Simulation summary

| Compound | Symmetry | Functional | Remark | Result |
|---|---|---|---|---|
| Ba3ZnNp2O9 | P-3m1 | r²SCAN | - | net moment 0.0 μB per atom |
| rhombohedral Cu4Hf7S16 | R3m | HSE | - | theoretical band gap 1.2 eV |
| orthorhombic Ca3Pd3TlPb2 | Amm2 | r²SCAN | - | mean Bader basin volume (Ca) 14.1 Å³; mean Bader basin volume (Pd) 26.5 Å³; mean Bader basin volume (Tl) 28.8 Å³; mean Bader basin volume (Pb) 29.5 Å³ |
| tetragonal AgAl2Te4 | P-42m | r2SCAN+rVV10 | - | states at Fermi level with spin-orbit coupling 0.43 per eV per atom |
| tetragonal Sr2NiPd4Sn3 | P-4m2 | r²SCAN | - | sizes of spin moments (with spin-orbit coupling, Ni) 0.70 μB |
| tetragonal YIr2Ga2 | I4/mmm | r²SCAN | - | width of hyperbolic range 0.00 eV; mean interband ε2 from 800 to 2500 nm 28 |
| CeCo4B4-type LuRh4B4 | - | r²SCAN | metallic, and in good metals electrons carry most of the heat | bulk over shear modulus 2.50; longitudinal sound speed 6.13 km/s; transverse sound speed 3.13 km/s; mean sound speed 3.51 km/s; Debye temperature 463 K; minimum lattice thermal conductivity 1.4 W/(m K) |
| tetragonal La2ScIn3 | P4/mmm | r²SCAN | - | quadrupole coupling size (Sc) 4.46 MHz; highest NQR line (Sc) 0.956 MHz |